We ran DFT-r2SCAN on a (010)-oriented surface of CoGe2Ho in Cmcm (outermost layer Ge, subsurface Ho) and found that its work function φ is 4.79 eV. When Si on Ga's site next to a vacancy of Zn in InGaZnO4 in P2/m (an ordered alloy) is calculated with DFT-HSE06, the association energy (> 0 is attractive) for EF at midgap is 0.92 eV and the association energy (> 0 is attractive) for EF at the CBM is 0.92 eV. When a (100)-oriented surface of AuO6Sc3 in P-1 (outermost layer O, subsurface Sc, from the bulk band edges) is calculated with DFT-r2SCAN, the EA is 3.55 eV. When substitutional Ni on the Te site (Ni_Te) in BaGeO6Te in P-6c2 is calculated with r²SCAN with HSE06 band edges (remark: further charges may be stable), the unpaired-electron count n_unp at a net charge of +1 is 3, the unpaired-electron count n_unp at a net charge of 0 is 2, the unpaired-electron count n_unp at a net charge of -1 is 1 and the unpaired-electron count n_unp at a net charge of -2 is 0.00. We ran DFT-r2SCAN on the (101) surface of Li2LaTa2O7 in I4/mmm (ending in Li over O) and found that its work function φ is 2.03 eV. We ran DFT-r2SCAN on the vacancy-N pair (Vac_Mg–N_O) in rock-salt magnesium monoxide (remark: N_O–v_Mg(+5) may not be converged; N_O–v_Mg can rearrange into a lower defect) and found that its metastable (5+/4+) defect level above the top of the valence band is -0.30 eV. We ran DFT-r2SCAN on the (100) surface of InIrO4 in P21/c (ending in O over In) and found that its work function φ is 6.93 eV. We ran DD-RSH-CAM on a Se vacancy defect (Vac_Se) in AgAlSe4Zn2 in I-42m and found that its (2+/0) defect level above the top of the valence band is 1.35 eV, its (2+/0) defect level below the bottom of the conduction band is 1.49 eV, its (0/−) defect level above the top of the valence band is 2.75 eV and its (0/−) defect level below the bottom of the conduction band is 0.08 eV. When AlSbSe4 in C2/m is calculated with r²SCAN+rVV10, the calculated 1L band gap is 0.00 eV. When C2F3Sc4 in P-3m1 is calculated with r²SCAN+rVV10, the ΔHf is -2.33 eV atom⁻¹. We ran r²SCAN+rVV10 on a (001)-oriented surface of In2Te in Cmcm (outermost layer In2Te, subsurface In2Te) and found that its perpendicular relaxation of the outermost tellurium atoms away from the slab's central plane is 0.36 Å. When a (110)-oriented surface of AlCuSeTe in Cc (outermost layer Cu, subsurface Te, from the bulk band edges) is calculated with DFT-r2SCAN, the EA is 3.44 eV. When a disordered solid solution of Co0.75Ni0.25Si in P2_13 is calculated with DFT-r2SCAN, the ΔHf is -0.46 eV atom⁻¹. When a (10-11)-oriented surface of AlHf2N in R-3m (outermost layer Hf, subsurface N) is calculated with DFT-r2SCAN, the work function φ is 4.00 eV. When Co on the Sc site (Co_Sc) in CoO6ScSm2 in P2_1/c is calculated with r²SCAN with HSE06 band edges, the free-to-bound emission linewidth at 300 K (hole capture in charge state -2) is 0.35 eV. We ran DFT-r2SCAN on a (10-10)-oriented surface of Ba3O9Sc2W in P-3m1 (outermost layer half a plane of O, subsurface BaSc) and found that its specific surface energy is 1.27 J m⁻². When the H-H pair (H_i–H_i) in zinc-blende aluminium arsenide is calculated with DFT-HSE06 (remark: at or just beyond a band edge in HSE06), the (0/2−) defect level above the top of the valence band is 2.17 eV and the (0/2−) defect level below the bottom of the conduction band is -0.08 eV. When a (001)-oriented surface of Hf2Ni3Si4 in Cmce (outermost layer half a plane of Ni, subsurface Si) is calculated with DFT-r2SCAN, the work function φ is 4.34 eV. We ran r²SCAN+rVV10 with HSE06 band edges on Mn on La's site in SrLaAsSe in R3m and found that its unpaired-electron count n_unp at a net charge of +3 is 5. When the vacancy-Mg pair (Vac_P–Mg_In) in zinc-blende indium monophosphide in F-43m is calculated with DFT-r2SCAN (remark: at or just beyond a band edge in HSE06), the (0/−) defect level above the top of the valence band is 1.09 eV. We ran DFT-HSE06 on substitutional Al on the B site (Al_B) in h-boron nitride and found that its metastable (0/−) defect level above the top of the valence band is 5.20 eV and its metastable (0/−) defect level below the bottom of the conduction band is 0.35 eV. We ran r²SCAN+rVV10 on a (001)-oriented surface of CeS6Yb3 in P2_1/m (outermost layer S, subsurface S and Ce) and found that its work function φ is 5.67 eV. When a Sr vacancy defect (Vac_Sr) in Sr2GeO4 (strontium orthogermanate) in Fddd (optimal growth conditions for forming the defect) is calculated with r²SCAN with HSE06 band edges, the formation energy for EF in the middle of the band gap is 1.67 eV. We ran DFT-r2SCAN on a (110)-oriented surface of O6Rh3Y in Cmmm (outermost layer O, subsurface 2 Rh and, on the other side, outermost layer 2 O, subsurface YRh) and found that its average surface formation energy is 1.52 J m⁻² and its mean tensile surface stress averaged over in-plane directions is 1.8 N/m. When a (010)-oriented surface of AuIn4PdSr2 in Amm2 (outermost layer AuIn4PdSr2, subsurface AuIn4PdSr2) is calculated with DFT-r2SCAN, the mean in-plane tensile surface stress is 1.1 N/m. When a (110)-oriented surface of HP3-silicon(IV) sulfide (outermost layer S, subsurface Si, from the bulk band edges) is calculated with DFT-HSE06, the valence band maximum below the vacuum level is 8.10 eV. We ran r²SCAN with HSE06 band edges on substitutional Mg on the Li site (Mg_Li) in Li2O2Pd in Immm (remark: further charges may be stable) and found that its free-to-bound emission linewidth at 300 K (hole capture in charge state 0) is 0.58 eV. When a (100)-oriented surface of GeYb2 in Pnma (outermost layer Yb, subsurface Yb) is calculated with DFT-r2SCAN, the work function φ is 3.10 eV. When a (100)-oriented surface of trirutile Al2O6Te (outermost layer 3 O, subsurface Al2Te, from the bulk band edges) is calculated with DFT-r2SCAN, the valence band maximum below the vacuum level is 8.78 eV. We ran r²SCAN with HSE06 band edges on a W vacancy defect (Vac_W) in N3ScW in P2_1/m (remark: further charges may be stable) and found that its free-to-bound emission linewidth at 300 K (hole capture in charge state +1) is 0.53 eV. We ran r²SCAN+rVV10 on a (0001)-oriented surface of MoS4W in P-3m1 (outermost layer S, subsurface W, S, S and Mo, from the bulk band edges) and found that its EA is 4.37 eV. We ran r²SCAN+rVV10 on AlCu2InTe4 in I-4 and found that its ΔHf is -0.36 eV atom⁻¹.